Computed values

Task: estimate the HSE result for the In4GaPAs4 (100) surface in #119 (film thickness 6.3 Å).
Answer: computed band gap 0.9 eV

Task: estimate the PBE0 result for zinc silicon nitride (ZnSiN2) in #166.
Answer: computed band gap 4.3 eV

Task: estimate the GGA-PBE result for a sheet of Sb2Se2Te in R3m (1 layer).
Answer: computed band gap 0.8 eV

Q: What does RPBE give for the (100) surface of FeCoNi in Imm2 (3.7 Å film)?
A: The computed band gap is 0.0 eV.